Calculated properties

According to HSE06@PBE, MoSeTe in R3m (+1% biaxial strain in the (0001) plane) has a calculated band gap of 0.9 eV.
At the r2SCAN level, NaLiCu₂S₂ in Immm shows a calculated minimum direct band gap of 2.106 eV.
At the rev-vdW-DF2 level, P₂O₃ (phosphorus trioxide) in Fd-3m shows a calculated band gap of 4.1 eV.
At the HSE06 level, Li₂Nb₄O₁₁ in C2/m shows a calculated minimum direct band gap of 4.152 eV.